Q: What does r2SCAN+rVV10 give for CrMo2CN2 in P-6m2?
A: The near-Fermi-level density of states (DOS, window half-width ≈ 0.2 eV) is 0.560 states/eV per atom.

Task: estimate the HSE12s result for the (112̄0) surface of BaCaNi₄Ge₂ in P6̄m2, No. 187 (8.1 Å film) (remark: doubtful).
Answer: near-Fermi-level density of states (DOS, window half-width ≈ 0.2 eV) 0.516 states/eV per atom

Task: estimate the HSEsol result for the (110) surface of MoRu3Al2 in P4/mmm (4.2 Å film).
Answer: near-Fermi-level density of states (DOS, window half-width ≈ 0.2 eV) 0.628 states/eV per atom

Task: estimate the r2SCAN result for the (010) surface of Ba₂IrPdIn₄ in Amm2, No. 38 (4.5 Å film).
Answer: near-Fermi-level density of states (DOS, window half-width ≈ 0.2 eV) 0.529 states/eV per atom

Task: estimate the PBEsol result for a film with its surfaces parallel to the (100) planes of Fe₄Pd₄Ni₅ (about 9 Å thick (on the ordered crystal's own axes), with Mn for the outermost Fe).
Answer: near-Fermi-level density of states (DOS, window half-width ≈ 0.2 eV) 0.865 states/eV per atom, spin polarization P close to the Fermi level -58.53 % and maximum atom-resolved spin moment 3.879 Bohr magnetons

Q: What does LDA give for the (112̄0) surface of Ti₄SiC₂As in P6̄m2, No. 187 (7.7 Å film)?
A: The near-Fermi-level density of states (DOS, window half-width ≈ 0.2 eV) is 0.479 states/eV per atom.

Task: estimate the HSE06 result for ordered W₀.₇₅Mo₀.₂₅ in P4/nmm, No. 129.
Answer: near-Fermi-level density of states (DOS, window half-width ≈ 0.2 eV) 0.367 states/eV per atom

Q: What does HSE12s give for Y5Pd4In in P4/mmm?
A: The near-Fermi-level density of states (DOS, window half-width ≈ 0.2 eV) is 0.490 states/eV per atom.

Q: What does r2SCAN give for the (110) surface of MgLa2N2 in I4/mmm (10.6 Å film)?
A: The near-Fermi-level density of states (DOS, window half-width ≈ 0.2 eV) is 0.369 states/eV per atom.

Q: What does HSE12+SOC give for the (11-20) surface of Sc4InGeC2 in P-6m2 (8.2 Å film) (remark: doubtful)?
A: The near-Fermi-level density of states (DOS, window half-width ≈ 0.2 eV) is 0.267 states/eV per atom.

Task: estimate the r2SCAN result for the (110) surface of ZrSnTe₄ in Imma, No. 74 (5.6 Å film) (remark: doubtful).
Answer: near-Fermi-level density of states (DOS, window half-width ≈ 0.2 eV) 0.319 states/eV per atom

Q: What does PBEsol give for the (110) surface of Mn₂Fe₃Pt₂Ni₃ in P4mm, No. 99 (5.5 Å film) (remark: not the ground state; doubtful)?
A: The near-Fermi-level density of states (DOS, window half-width ≈ 0.2 eV) is 0.878 states/eV per atom and the spin polarization P close to the Fermi level is -44.93 %.

Task: estimate the HISS result for Zr2Ni4ZnAl in P-3m1.
Answer: near-Fermi-level density of states (DOS, window half-width ≈ 0.2 eV) 0.530 states/eV per atom

Task: estimate the PBEsol result for the (0001) surface of Co₂Sn₃ in P6₃/mmc, No. 194 (12.6 Å film).
Answer: near-Fermi-level density of states (DOS, window half-width ≈ 0.2 eV) 0.682 states/eV per atom

Task: estimate the LDA result for a (110) film of CrAl (about 11 Å thick) (remark: doubtful).
Answer: near-Fermi-level density of states (DOS, window half-width ≈ 0.2 eV) 0.813 states/eV per atom, spin polarization P close to the Fermi level 0.95 % and maximum atom-resolved spin moment 2.316 Bohr magnetons

Q: What does r2SCAN give for the (110) surface of ScZrRh₂ in Fm3̄m, No. 225 (4.6 Å film)?
A: The near-Fermi-level density of states (DOS, window half-width ≈ 0.2 eV) is 0.708 states/eV per atom.

Q: What does HSE06 give for the (110) surface of ordered PdGe₀.₅Si₀.₅ in P4mm, No. 99 (4.8 Å film)?
A: The near-Fermi-level density of states (DOS, window half-width ≈ 0.2 eV) is 0.124 states/eV per atom.

Q: What does PBEsol give for the (110) surface of HfMnIr₂ in Fm3̄m, No. 225 (8.9 Å film)?
A: The near-Fermi-level density of states (DOS, window half-width ≈ 0.2 eV) is 0.642 states/eV per atom, the spin polarization P close to the Fermi level is 27.03 % and the maximum atom-resolved spin moment is 3.769 Bohr magnetons.

Q: What does PBEsol give for BaMnRuP₂ in I4̄m2, No. 119?
A: The near-Fermi-level density of states (DOS, window half-width ≈ 0.2 eV) is 0.650 states/eV per atom, the spin polarization P close to the Fermi level is -52.44 % and the maximum atom-resolved spin moment is 1.659 Bohr magnetons.

Q: What does HSE03 give for YbHg₂ in P6/mmm, No. 191?
A: The near-Fermi-level density of states (DOS, window half-width ≈ 0.2 eV) is 0.432 states/eV per atom and the mean Fermi velocity ⟨vF⟩ is 6.222 10⁵ m/s.

Task: estimate the r2SCAN+rVV10 result for the (100) surface of SrCoSi in P4/nmm (9.7 Å film).
Answer: near-Fermi-level density of states (DOS, window half-width ≈ 0.2 eV) 0.800 states/eV per atom

Q: What does HSEsol give for the (100) surface of Zr₄NiGe in I422, No. 97 (6.5 Å film)?
A: The near-Fermi-level density of states (DOS, window half-width ≈ 0.2 eV) is 0.643 states/eV per atom.

Q: What does vdW-DF2 give for the (101̄0) surface of BaCa₃Pd in P6₃/mmc, No. 194 (14.1 Å film)?
A: The near-Fermi-level density of states (DOS, window half-width ≈ 0.2 eV) is 0.940 states/eV per atom.

Q: What does PBEsol give for the (100) surface of LaZn4 in Cmcm (6.2 Å film) (remark: doubtful)?
A: The near-Fermi-level density of states (DOS, window half-width ≈ 0.2 eV) is 0.751 states/eV per atom.